Formula; Case; Functional; Remark; Areal density of O(film)–B(electrode) contacts [per nm²]; Shortest distance from a film oxygen atom to an electrode boron atom [Å]; Average O(film)–B(electrode) contact distance [Å]; Areal density of Hf(film)–B(electrode) contacts [per nm²]; Shortest distance from a film hafnium atom to an electrode boron atom [Å]; Average Hf(film)–B(electrode) contact distance [Å]
shorted metal-ferroelectric-metal structure of Pca2_1 Hf₀.₅Zr₀.₅O₂(001) with B-terminated ZrB₂(0001) as top and bottom electrodes; 8 cation planes thick, ordered alloy, AlB2-type ZrB2 strained to fit the film, abrupt single-domain model, polarization counted from cubic fluorite, at the interface that the polarization points away from; r2SCAN+rVV10; not checked against measurements; 15.1; 1.47; 1.52; 11.4; 2.45; 2.84